Calculated properties

PBEsol ΔSCF on r2SCAN+rVV10 geometries run on hydroxylated monoclinic HfO₂ (-111) facet with 2.3 terminal OH and 2.3 μ-OH groups per nm², surface Hf atom (bonded to 7 O; 1.6 Å below the adsorbate-free surface's top heavy atom) beside reacted HF (split into F (on Hf) and H (on O)), adsorption density 0.76 nm⁻² (remark: its lab check passed, but had no case like this; its calibration, in a metal, may not carry over; other products may be lower; less sure for a transition metal in a compound) finished: Hf 4f7/2 core ionization energy (relative to the vacuum level of the surface with no adsorbate, calibrated using one experimental peak) = 21.26 eV
r2SCAN ΔSCF on r2SCAN+rVV10 geometries run on am-SiO₂ with a surface OH concentration of 4.1 per nm², Hf atom (in Cl3Hf; bonded to 3 Cl, and to 2 O of the surface) of the adsorbed product of the step O-H* + HfCl4 → O-HfCl3* + HCl, adsorption density 0.69 nm⁻² (remark: its lab check passed, but had no case like this; one small patch, and a learned potential made the glass; the surface is metastable, as it has a lower form; its calibration, in a metal, may not carry over; the product may have lower forms; less sure for a transition metal in a compound) finished: Hf 4f7/2 core ionization energy (relative to the vacuum level of the surface with no adsorbate, calibrated using one experimental peak) = 23.21 eV